Calculated properties

* CoNiZnAl (No. 216): DFT-r2SCAN imaginary part of the dielectric constant due to interband transitions at 0.5 eV 31, imaginary part of the dielectric constant due to interband transitions at 0.75 eV 19, imaginary part of the dielectric constant due to interband transitions at 1 eV 21, imaginary part of the dielectric constant due to interband transitions at 1.25 eV 27, imaginary part of the dielectric constant due to interband transitions at 1.5 eV 27, imaginary part of the dielectric constant due to interband transitions at 2 eV 18
* BiNiTe (No. 31): DFT-r2SCAN imaginary part of the dielectric constant due to interband transitions at 3 eV 16, imaginary part of the dielectric constant due to interband transitions at 5 eV 6.3
* AuCd3 (P63cm): DFT-r2SCAN imaginary part of the dielectric constant due to interband transitions at 3 eV 7.1, imaginary part of the dielectric constant due to interband transitions at 5 eV 1.8
* TiRu3P2 (No. 26): DFT-r2SCAN imaginary part of the dielectric constant due to interband transitions at 3 eV 20, imaginary part of the dielectric constant due to interband transitions at 5 eV 11
* LaMg4Rh2 (No. 136): DFT-r2SCAN imaginary part of the dielectric constant due to interband transitions at 0.5 eV 96, imaginary part of the dielectric constant due to interband transitions at 0.75 eV 62, imaginary part of the dielectric constant due to interband transitions at 1 eV 40, imaginary part of the dielectric constant due to interband transitions at 1.25 eV 36, imaginary part of the dielectric constant due to interband transitions at 1.5 eV 30, imaginary part of the dielectric constant due to interband transitions at 2 eV 18
* quadruple perovskite PrCu3Mn4O12: r2SCAN+U imaginary part of the dielectric constant due to interband transitions at 0.5 eV 4.7, imaginary part of the dielectric constant due to interband transitions at 0.75 eV 2.0, imaginary part of the dielectric constant due to interband transitions at 1 eV 1.5, imaginary part of the dielectric constant due to interband transitions at 1.25 eV 1.4, imaginary part of the dielectric constant due to interband transitions at 1.5 eV 3.5, imaginary part of the dielectric constant due to interband transitions at 2 eV 3.1
* NiGe4 (No. 123): r2SCAN+rVV10 imaginary part of the dielectric constant due to interband transitions at 3 eV 19, imaginary part of the dielectric constant due to interband transitions at 5 eV 8.1
* Cu5GaSi (No. 63): DFT-r2SCAN imaginary part of the dielectric constant due to interband transitions at 0.5 eV 59, imaginary part of the dielectric constant due to interband transitions at 0.75 eV 53, imaginary part of the dielectric constant due to interband transitions at 1 eV 37, imaginary part of the dielectric constant due to interband transitions at 1.25 eV 35, imaginary part of the dielectric constant due to interband transitions at 1.5 eV 33, imaginary part of the dielectric constant due to interband transitions at 2 eV 19
* Mg4Cu2In3 (No. 12): DFT-r2SCAN imaginary part of the dielectric constant due to interband transitions at 3 eV 9.5, imaginary part of the dielectric constant due to interband transitions at 5 eV 2.4
* Mg3IrAg2 (No. 65): DFT-r2SCAN imaginary part of the dielectric constant due to interband transitions at 3 eV 10, imaginary part of the dielectric constant due to interband transitions at 5 eV 3.1
* MnPd4Au4 (No. 139): DFT-r2SCAN imaginary part of the dielectric constant due to interband transitions at 3 eV 13, imaginary part of the dielectric constant due to interband transitions at 5 eV 5.0
* CoNiCuGa (No. 216): DFT-r2SCAN imaginary part of the dielectric constant due to interband transitions at 0.5 eV 62, imaginary part of the dielectric constant due to interband transitions at 0.75 eV 49, imaginary part of the dielectric constant due to interband transitions at 1 eV 49, imaginary part of the dielectric constant due to interband transitions at 1.25 eV 33, imaginary part of the dielectric constant due to interband transitions at 1.5 eV 23, imaginary part of the dielectric constant due to interband transitions at 2 eV 14